With r²SCAN, we obtain for Rb2CuCl3 [Pnma, No. 62] a bulk modulus of 21 GPa.
With r2SCAN+D3, we obtain for Nb2Sb3S4 [P21/m] a density of 5.57 g/cm³, an energy above competing phases of 35 meV/atom and a states at Fermi level of 0.35 per eV per atom.
Calculations on LiInAlSbN4 [Pc, No. 7] with r2SCAN+rVV10 yield a calculated band gap of 2.00 eV.
With r2SCAN, harmonic, we obtain for InGa2AlO6 [P2_1/m, No. 11] a lowest optical phonon at Γ (negative if imaginary) by r2SCAN of 62 cm⁻¹, a highest phonon at Γ without the LO shift by r2SCAN of 858 cm⁻¹, a lowest phonon among the waves that double the cell (negative if imaginary) by r2SCAN of 37 cm⁻¹, a most imaginary phonon (negative, or 0 if there is none) by r2SCAN of 0 cm⁻¹, a top of the phonon spectrum by r2SCAN of 873 cm⁻¹ and a mean phonon frequency by r2SCAN of 399 cm⁻¹.